Computed values

Within B3LYP-D4/C-PCM with 12 explicit outer waters, the aqueous [Cu(C2H6O7P2)(H2O)2]⁻ ion (seesaw, singlet, ligand bound by 2 phosphoryl O, protonated at alcohol O and phosphoryl O ×2; ligand, in any protonation state: 1-hydroxyethane-1,1-diphosphonate) is found to have a d_av(Cu–O_phosphoryl) of 2.173 angstrom, a Cu–water bond distance (avg.) of 2.212 angstrom, a no. of H-bonds donated to outer H₂O of 4 and a number of HOH···solute hydrogen bonds from the outer waters of 8.